Calculated properties

At the GGA-PBE level, Al4 Ni3 Pt1 [P4/mmm] ((100) plane strained biaxially by +2%) shows a lattice parameter c of 3.004 Å, a ρ_calc of 7.686 g/cc, an average nearest-neighbor distance of 2.531 Å, a shortest bond length from Pt to its first coordination sphere of 2.627 Å, a longest Pt bond length in the first coordination shell of 3.007 Å and an εzz (z normal to the (100) plane) of -2.829 %.
At the GGA-PBEsol level, Mg2 S1 Se1 [R-3m] ((11-20) plane strained biaxially by -2.4%) shows a lattice parameter c of 17.98 Å, a ρ_calc of 3.649 g/cc, an average nearest-neighbor distance of 2.575 Å, a shortest bond length from Mg to its first coordination sphere of 2.555 Å, a longest Mg bond length in the first coordination shell of 2.679 Å and an εzz (z normal to the (11-20) plane) of 1.479 %.